DFT results

We ran HSE06 on r2SCAN+rVV10 geometries on HfO2 in the tetragonal P42/nmc structure with B replacing 12.5% of the cations, charge-balanced by vacancies on 3.12% of the O sites (cell and ions relaxed to zero stress, single Hf28B4O62 SQS cell) (remark: not checked against measurements; the tetragonal cell is distorted, and is tetragonal only on average) and found that its HOMO energy relative to the polar Pca2_1 phase, anion-aligned is -0.04 eV and its conduction-band offset relative to the polar Pca21 phase (anion-aligned) is -0.51 eV.
We ran DFT-r2SCAN on wurtzite ZnO with 6.25% uncompensated vacancies on the oxygen sublattice (monodomain state, Zn48O45 cell at its equilibrium lattice parameters) (remark: not checked against measurements; may be wrong, to judge by measurements) and found that its piezoelectric charge constant d33 is 10.2 pm/V, its piezoelectric charge constant d31 is -4.8 pm/V, its piezoelectric charge constant d15 is -9.7 pm/V and its piezoelectric strain coefficient d33,f of a laterally clamped film, along c is 5.62 pm/V.
When gaseous NbF4Cl (name: chlorotetrafluoroniobium) is calculated with ωB97M-V//ωB97X-D3(BJ), the energy of the optimised cation relative to the vertically ionised molecule is -1.76 eV and the energy of the optimised anion relative to the vertically formed anion is -0.69 eV.
When diffusion of Hf-site Sn via Hf vacancies in m-hafnium(IV) oxide (path: the lowest for long-range travel along one line, charge -4) is calculated with DFT-r2SCAN (remark: a rival form or path lies close; not checked against measurements), the energy barrier to migration with the cell volume changed hydrostatically by -1.5% is 2.837 eV, the energy barrier to migration with the cell volume changed hydrostatically by +1.5% is 2.875 eV, the activation energy for migration under -2% biaxial strain in the (001) plane is 3.383 eV, the activation energy for migration under +2% biaxial strain in the (001) plane is 2.356 eV, the E_m under [100] uniaxial stress at -1% strain is 2.960 eV and the E_m under [100] uniaxial stress at +1% strain is 2.737 eV.
We ran r2SCAN+rVV10 on the etch step *Al + *NH2 + HF(g) → *Al-F + NH3(g) (HF turning NH2 into NH3) on AlN(0001) surface with three quarters of its outermost Al atoms capped by NH2 and the remainder by NH3 (computational cell spanning 1.00 nm² in the surface plane) (remark: not checked against measurements; includes a rearrangement after desorption; the polar slab has an unscreened field) and found that its energy required to desorb the volatile reaction product is -1.13 eV.
When the reaction [C4H9O3P]H* + RuCp2 → [C4H9O3P]Ru(C5H5)* + CpH (RuCp2 = bis(cyclopentadienyl)ruthenium) at a full inhibitor layer of butylphosphonic acid (bound by BuPO3H2 → PC4H10O3* + ½ H2; 5.4 per nm²) on bare Cu(111) (1.48 nm² cell, gas at 10 Pa) is calculated with transition-state theory on optB88-vdW//r2SCAN+rVV10 (remark: not checked against measurements; from a constrained structure, not a true saddle; the final products' energy is unknown; with estimated vibrations), the log10 of net reaction events per site per second at 150 °C, disregarding competing reactions is -64.3, the log10 of net reaction events per site per second at 250 °C, disregarding competing reactions is -51.9 and the log10 of net reaction events per site per second at 350 °C, disregarding competing reactions is -43.5.
We ran harmonic transition-state theory on RPBE//rev-vdW-DF2 on the reaction Mo(OH)* → Mo* + OH* on Mo(321) and found that its log10 of the forward rate constant in s⁻¹ at 200 °C is 8.7, its log10 of the forward rate constant in s⁻¹ at 300 °C is 9.4, its log10 of the forward rate constant in s⁻¹ at 400 °C is 10.0 and its common logarithm of the rate constant of the back reaction in s⁻¹ per site, at 300 °C and unit coverages is 6.4.
We ran B2GP-PLYP-D3(BJ)//ωB97X-D3(BJ) on the gas-phase dissociation CoCp(CNMe) → CoCp + CNMe (CNMe: methyl isocyanide) (remark: not checked against measurements) and found that its 0 K bond dissociation energy is 2.23 eV.
When the gas-phase dissociative ionization e⁻ + GaMe2(O2CH) → GaMe2 + O2CH⁺ (rearranged) + 2 e⁻ is calculated with B2GP-PLYP-D3(BJ)//ωB97X-D3(BJ) (remark: not checked against measurements), the E_th (thermochemical, 0 K) is 12.61 eV.
We ran r2SCAN-D4//ωB97X-D3(BJ) on gaseous HfH2F2 (name: difluorodihydridohafnium) (remark: not checked against measurements) and found that its IE_v is 11.03 eV, its IE_ad (rearranged cation structure) is 9.20 eV, its EA_v is 0.31 eV, its adiabatic electron affinity EA_ad is 0.40 eV and its first VDE of the corresponding monoanion is 1.14 eV.
When an O atom (bonded to 2 In, 1 Ga and 1 Zn; 2.70 Å from the defect) at an O vacancy holding two H (charge +2; as one H on metal and a hydroxyl; the missing O was bonded to 2 Ga and 1 Zn; nearest metals Ga at 2.0 Å, Zn at 2.1 Å, Ga at 2.5 Å, Ga at 3.1 Å and In at 3.4 Å) in amorphous InGaZnO4 is calculated with HSE06 on r2SCAN geometries (remark: such values missed their lab check; a learned potential made the glass), the ¹⁷O NMR quadrupolar coupling parameter C_Q is -2.94 MHz.
We ran DFT (LDA) on a (001) rs-SrO/rs-BaO SL (P4/nmm phase, stress-free 2/2 cation-layer sequence, a ≤ b along the pseudocubic axes) (remark: the same calculation in PBEsol on the r2SCAN+rVV10 structure missed its lab check) and found that its electronic contribution to the permittivity along a is 4.17, its ion-clamped dielectric constant along b is 4.17 and its clamped-ion dielectric constant in the c direction is 4.10.
When a polar Pca2_1 Hf0.5Zr0.5O2(001) slab between the Ti faces of two TiN(111) electrodes shorted together (8 cation planes thick, ordered alloy, rock-salt TiN strained to fit the film, abrupt single-domain model, polarization counted from cubic fluorite, at the interface that the polarization points toward) is calculated with r2SCAN+rVV10 (remark: not checked against measurements; the film became distorted at an interface; the film reconstructed here), the areal density of Zr(film)–Ti(electrode) contacts is 12.6 per nm², the minimum Zr(film)–Ti(electrode) interatomic distance d_min is 2.87 Å and the mean contact distance d(Zr_film–Ti_electrode) is 3.31 Å.
When a C atom (in C5MoO5; bonded to O and Mo; one of 3 alike) of reacted Mo(CO)6 (split into C5MoO5 (on W) and CO (on W)) on bare W(110) (coverage 0.88 per nm²) is calculated with r2SCAN on r2SCAN+rVV10 geometries (remark: other products may be lower), the Q_Bader of C (ground state) is 0.87 e, the Bader charge of C with the core hole (hole charge included) is 0.22 e, the core-hole-induced increase in the adsorbate's Bader electron count (overestimates CT) is 0.98 and the peak-to-peak variation of the initial-state carbon 1s shift among like atoms is 0.09 eV.
When the initial uptake of bis(ethylbenzene)molybdenum after the inhibitor trimethoxy(propyl)silane (100 Pa; a layer with a one-molecule gap in each cell wherever it stays) on pristine TiN(100) against an amorphous SiO2 surface carrying 4.1 OH groups per nm² (under 10 Pa of precursor) is calculated with transition-state theory on r2SCAN+rVV10 (no better than guessing on published processes) (remark: this method missed its lab check on sticking probabilities; first steps on ideal surfaces, not a film's selectivity; one patch of a glass that a learned potential made; the limits are for a further step that takes 1 s or no time; the slab has a lower form; this approach missed its lab check on selectivity; uptake on SiO2 is rough; uptake on TiN(100) may be too high), the lower bound of log10 of the TiN(100)-to-SiO2 uptake-rate ratio at 150 °C is -1.8, the lower bound of log10 of the TiN(100)-to-SiO2 uptake-rate ratio at 250 °C is 1.5, the lower bound of log10 of the TiN(100)-to-SiO2 uptake-rate ratio at 350 °C is 1.3, the upper bound of the log10 uptake-rate ratio of TiN(100) to SiO2 at 150 °C is -0.4, the upper bound of the log10 uptake-rate ratio of TiN(100) to SiO2 at 250 °C is 5.4 and the upper bound of the log10 uptake-rate ratio of TiN(100) to SiO2 at 350 °C is 6.7.
When an O atom (of a hydroxyl; neighbours Ga at 1.93 Å (which has 5 O), Zn at 2.12 Å (5 O), In at 2.27 Å (5 O); H at 1.017 Å; 1.02 Å from the defect) at an O vacancy holding two H (charge +2; as one H on metal and a hydroxyl; the missing O was bonded to 2 In, 1 Ga and 1 Zn; nearest metals Zn at 1.9 Å, In at 2.2 Å, Ga at 2.4 Å, In at 2.6 Å and Zn at 3.2 Å) in amorphous 2:1:2 indium-gallium-zinc oxide is calculated with LAK ΔSCF on r2SCAN geometries (remark: a learned potential made the glass; without the cell's charged background, about 0.2 eV higher per unit of positive charge), the ΔBE(O 1s) relative to the O mean in the defect-free film is 1.87 eV.
When the gas-phase dissociative ionization e⁻ + SOF4 → SF4⁺ + O + 2 e⁻ is calculated with CCSD(T)//ωB97X-D3(BJ) (remark: not checked against measurements), the E_th (thermochemical, 0 K) is 15.47 eV.
We ran RPBE//r2SCAN+rVV10 on the etch step *RuO3 + *O → RuO4(g) (the Ru is an adatom, and takes O from the terrace) on Ru(0001) with 1.0 O per nm² on its terrace (1.01 nm² cell) (remark: not checked against measurements; a higher saddle may lie on the way; the saddle may be that of another motion) and found that its reaction barrier is 0.95 eV and its largest cumulative energy rise from any state to a later one on the reaction and desorption pathway is 3.70 eV.
When interstitial H in amorphous Ga-Zn oxide (Ga:Zn = 2:1) (168-atom sample no. 4) is calculated with DFT-r2SCAN (remark: a learned potential made the glass; not checked against measurements; the RPA puts such levels lower in energy), the E_CBM − ε(+1/-1) for the lowest-energy site at each q (hydride only at q = -1) is -0.50 eV and the (+1/-1) charge transition level below the conduction band minimum, between the most stable site of each charge state is -0.50 eV.
We ran HSE06 at r2SCAN's lattice on the complex formed by Zn replacing Ga and B replacing Ga (Zn_Ga–B_Ga) in GaN (gallium mononitride) (charge -1, C1 symmetry, local vibrational mode: the 2nd highest of 8) (remark: may lie within the host's longitudinal optical band) and found that its harmonic frequency is 774 cm^-1.
We ran PW6B95-D3(BJ)//ωB97X-D3(BJ) on the gas-phase ligand exchange Rh(acac)(cod) + Si2H6 → RhH(cod) + CH3C(O)CHC(CH3)OSiH2SiH3 (acac: acetylacetonate, cod: 1,5-cyclooctadiene) (remark: not checked against measurements) and found that its ΔH_r(T = 298 K) is 141.9 kJ/mol.
When 4H-SiC(0001), with one H on each top Si atom, after replacing 3.1 H per nm² by F (0.98 nm² cell) is calculated with r2SCAN+rVV10 (remark: on the hexagonally stacked one of this polytype's two terraces; this method missed its lab check on level shifts), the E_v of the slab's upper half relative to E_vac is -6.94 eV and the LUMO energy of the top half of the slab with respect to the vacuum level is -3.90 eV.
We ran ωB97X-D3(BJ) on the vapor-phase ligand metathesis of Co(CH2CHCH2)(CO)3 with AlH3 giving CoH(CO)3 and AlH2(CH2CHCH2) and found that its entropy of activation at 298 K and 1 bar (singlet pathway, from separated reactants) is -139.4 J/(mol K) and its ΔE_ZPE (singlet TS minus separated reactants) is 3.7 kJ/mol.
We ran DD-PBE0 on interstitial Cl in amorphous In-Zn oxide (In:Zn = 2:1) (at a site where it rests at charge -1 as a chloride ion, with Cl bonded to Zn at 2.38 Å, Zn at 2.39 Å, In at 2.67 Å, Fermi level at the conduction band minimum, against ½Cl2) (remark: a learned potential made the glass; not checked against measurements; one site in one model; includes a lasting rearrangement of the glass) and found that its E_form, charge state -1 is -0.32 eV.